- Gd₃SnC (Pm3̄m, #221), keeping the Gd₃AlC lattice: PBE average nearest-neighbor distance 2.673 angstrom, average Sn-site bond length (12 nearest neighbors) 3.491 angstrom
- Ge₃S₄Se₂, isolated sheet, keeping the Sn₃S₄Se₂ lattice: PBEsol average nearest-neighbor distance 2.501 angstrom, height difference Δz between the highest and lowest atoms 2.786 angstrom, average Ge-site bond length (6 nearest neighbors) 2.531 angstrom
- SnCuO₂, isolated sheet, uniaxial strain of -1.6% parallel to the shortest primitive vector: PBEsol average nearest-neighbor distance 1.991 angstrom, height difference Δz between the highest and lowest atoms 1.540 angstrom, minimum first-shell coordination distance d_min of O 1.902 angstrom, first-shell O bond distance (max.) 1.938 angstrom, in-plane lateral strain 0.771 %
- B₂NAs (P3m1, #156), keeping the B₂NP lattice: PBEsol average nearest-neighbor distance 1.666 angstrom, average As-site bond length (4 nearest neighbors) 1.912 angstrom
- InAlAsN (Pmm2, #25), +1.5% biaxial (001) strain at constant perpendicular cell length: PBE average nearest-neighbor distance 2.166 angstrom, minimum first-shell coordination distance d_min of Al 1.918 angstrom, first-shell Al bond distance (max.) 1.918 angstrom
- zinc-blende CdTe (F-43m), +1.5% shear strain between [110] and [001]: PBEsol average nearest-neighbor distance 2.808 angstrom, minimum first-shell coordination distance d_min of Cd 2.808 angstrom, first-shell Cd bond distance (max.) 2.815 angstrom
- Mg3ZnO4 (Pm-3m), -4.5% uniaxial strain along [111], other dimensions held: PBE average nearest-neighbor distance 2.105 angstrom, minimum first-shell coordination distance d_min of Mg 2.105 angstrom, first-shell Mg bond distance (max.) 2.105 angstrom
- TiWS2Se2, sheet: PBE average nearest-neighbor distance 2.462 angstrom, height difference Δz between the highest and lowest atoms 3.271 angstrom, unit cell dimension a 3.309 angstrom, lattice constant b 5.829 angstrom, average Ti-site bond length (6 nearest neighbors) 2.497 angstrom
- α-germanium telluride, +3% biaxial (0001) strain at constant perpendicular cell length: PBEsol average nearest-neighbor distance 2.873 angstrom, minimum first-shell coordination distance d_min of Ge 2.873 angstrom, first-shell Ge bond distance (max.) 3.202 angstrom
- Ga₅AlAs₆ (C222, #21), +2% biaxial (001) strain at constant perpendicular cell length: PBE average nearest-neighbor distance 2.524 angstrom, minimum first-shell coordination distance d_min of Al 2.517 angstrom, first-shell Al bond distance (max.) 2.517 angstrom
- LaLuGeI₂, isolated sheet, in-plane ε_xx = ε_yy = +1.2%: PBEsol average nearest-neighbor distance 3.023 angstrom, height difference Δz between the highest and lowest atoms 7.075 angstrom, minimum first-shell coordination distance d_min of Ge 2.875 angstrom, first-shell Ge bond distance (max.) 3.000 angstrom
- ScIn₂GaN₄ (Cm, #8), -1.5% biaxial (001) strain at constant perpendicular cell length: PBEsol average nearest-neighbor distance 2.017 angstrom, minimum first-shell coordination distance d_min of Sc 2.035 angstrom, first-shell Sc bond distance (max.) 2.113 angstrom
- CuAu-I ordered InGaAs2 (P-4m2), +1.5% biaxial strain in the (001) plane, other dimensions held: PBE average nearest-neighbor distance 2.581 angstrom, minimum first-shell coordination distance d_min of Ga 2.548 angstrom, first-shell Ga bond distance (max.) 2.548 angstrom
- MgSnZn₂O₄ (P4̄2m, #111), +1.6% strain along [001], no Poisson relaxation: PBE average nearest-neighbor distance 2.070 angstrom, minimum first-shell coordination distance d_min of Mg 2.037 angstrom, first-shell Mg bond distance (max.) 2.037 angstrom
- Al₄TeSe₂S (P3m1, #156), shear strain of +2.25% between the [11̄00] and [112̄0] directions: PBE+D3(BJ) average nearest-neighbor distance 2.465 angstrom, minimum first-shell coordination distance d_min of S 2.368 angstrom, first-shell S bond distance (max.) 2.389 angstrom
- TaNb₂C₃ (Immm, #71), +1.5% biaxial (001) strain at constant perpendicular cell length: PBE average nearest-neighbor distance 2.255 angstrom, minimum first-shell coordination distance d_min of Ta 2.244 angstrom, first-shell Ta bond distance (max.) 2.271 angstrom